* tetragonal Ta4CoP in P4/mcc, No. 124, (100)-oriented surface, outermost layer P, subsurface Ta and, on the other side, outermost layer Ta, subsurface Ta and Co: r2SCAN mean surface energy 2.72 J/m², mean tensile surface stress averaged over directions 2.4 N/m